Formula; Symmetry; System; Functional; Remark; Isotropic ¹⁷O hyperfine coupling a [MHz]; Axial ¹⁷O hyperfine coupling b (A∥ = a + 2b) [MHz]
HfO2; Pca21; Ta on Hf's site next to Y on Hf's site, charge -1, spin 1/2, about C1 symmetry, nucleus: O with 3 Hf at 2.13 to 2.25 Å and 1 Ta at 2.14 Å, 2.14 Å from the atom with the most spin; r²SCAN on HSE06 geometries; "the electron may be partly the host's own; in a test radical the isotropic part was over 25% off the all-electron value"; -2.71; -3.30